Computed values

When SnGe2O6 (space group No. 5) ((001)-plane biaxial strain: -1.2%) is calculated with HSE06@PBE, the computed minimum direct band gap is 4.528 eV.
We ran GGA-PBEsol on Sc3AlN4 (space group I4/mmm) (+1% biaxial strain in the (001) plane) and found that its computed minimum direct band gap is 0.259 eV.
When Na2CuCl3 (space group No. 164) is calculated with GGA-PBE, the computed minimum direct band gap is 1.758 eV.
We ran HSE06@PBE on a sheet of GeS (same cell size and shape as SnS) and found that its computed minimum direct band gap is 2.173 eV.
We ran r²SCAN on TiWO5 (space group No. 31) and found that its computed minimum direct band gap is 1.622 eV.
We ran r2SCAN+D4 on wurtzite AlN (space group P63mc) (at 12 GPa) and found that its computed minimum direct band gap is 5.402 eV. In the lab, AlN (2H, P63mc) at ambient pressure shows a band gap of 6.2 eV (300 K).
We ran HSE06@PBE on Hf3Si3N8 (space group C2) and found that its computed minimum direct band gap is 3.003 eV.
When In4AlAs5 (space group No. 119) (uniaxial strain ∥ [100]: -2.4%) is calculated with r²SCAN, the computed minimum direct band gap is 0.395 eV.